First-principles data

DFT-r2SCAN gives Pt₄Lu₃ (space group R3̄) a net magnetization of 0.00 Bohr magnetons per atom.
r2SCAN+rVV10 gives Pb₂Au₃ (space group Fdd2) a net magnetization of 0.00 Bohr magnetons per atom.